Calculated properties

BEEF-vdW predicts that the PtAg3(010) surface in C2/m (8.5 Å thick layer) has a calculated energy band gap of 0.0 eV.
r2SCAN meta-GGA predicts that Rb6TaNbSe6Te2 in Cm has an effective mass of electrons of 1.15 m₀.
r2SCAN meta-GGA gives CsRhSeS in R3m a calculated energy band gap of 1.2 eV.
DFT (PBEsol) gives a (001) slab of Hf2CoNi6 (~12 Å thick, indexed on the ordered crystal's axes) a net magnetic moment μ of 0.1 Bohr magnetons per atom.